According to r2SCAN+U, MnO(SO4) in Pnma, #62 has an isochoric specific heat at 298 K of 0.667 J/(g K).
According to r2SCAN+rVV10, K4HgSb2 in R-3m has an isochoric specific heat at 298 K of 0.286 J/(g K).